Computed values

Task: estimate the DFT-r2SCAN result for Rh$_3$Sn$_7$ [Im$\bar{3}$m, No. 229].
Answer: NN Rh–Sn separation 2.76 Å

Task: estimate the r²SCAN+rVV10 result for Ba$_3$Ge$_2$Sb$_2$ [Immm, No. 71].
Answer: ħω_p 2.71 eV, root-mean-square Fermi velocity 4.87 ×10⁵ m/s, product of electrical resistivity ρ and carrier mean free path λ 37.9 ×10⁻¹⁶ Ω m², smallest intraband plasma frequency 1.70 eV, largest principal value of ω$_p$ 3.86 eV and ρλ product along the best axis 23.7 ×10⁻¹⁶ Ω m²